DFT results

Ge diffusion along the Σ5(210)[001] STGB in fcc Cu; RPBE (remark: the same calculation in r2SCAN missed its lab check); activation energy for diffusion along [001] (including any defect formation energy): 0.82 eV; activation energy for diffusion along [1-20] (including any defect formation energy): 0.87 eV; activation energy difference relative to bulk diffusion, along the easiest direction: -0.69 eV; activation energy of the triple product sδD_gb minus that of bulk diffusion (easiest direction): -1.05 eV
Cu diffusion along the Σ5(210)[001] STGB in fcc Al; r2SCAN (remark: this method missed its lab check); activation energy for diffusion along [001] (including any defect formation energy): 0.88 eV; activation energy for diffusion along [1-20] (including any defect formation energy): 1.19 eV; activation energy difference relative to bulk diffusion, along the easiest direction: -0.50 eV; activation energy of the triple product sδD_gb minus that of bulk diffusion (easiest direction): -1.07 eV